Simulation summary

Formula, Case, Method, Remark, "EB(Si 2p3/2) (adsorbate-free surface E_vac = 0, calibrated to one experimental line) [eV]", Si 2p3/2 binding energy shift relative to the substrate peak [eV]
fluorine-passivated Si(100)-2×1 surface with a single F on every dimer atom, "surface Si atom (bonded to 2 F and 2 Si; 1.5 Å below the adsorbate-free surface's top heavy atom) beside reacted GaMe3 (split into C2H6Ga (on Si) and CH3 (on Si)), coverage 0.85 per nm²", PBEsol ΔSCF on r²SCAN+rVV10 geometries, "its lab check passed, but had no case like this; other products may be lower", 107.92, 2.28
"dried amorphous SiO2, with strained, exposed Si and 1.4 free OH per nm²", "surface Si atom (bonded to 3 O, and to F of the adsorbate; 1.3 Å below the adsorbate-free surface's top heavy atom; one of 2 alike) beside reacted ClF3 (split into ClFO (with O from the slab, with no bond to the surface) and 2 × F (on Si)), coverage 0.69 per nm²", HSE06 ΔSCF on r²SCAN+rVV10 geometries, "its lab check passed, but had no case like this; one small patch, and a learned potential made the glass; the surface is metastable, as it has a lower form; other products may be lower", 109.56, 0.71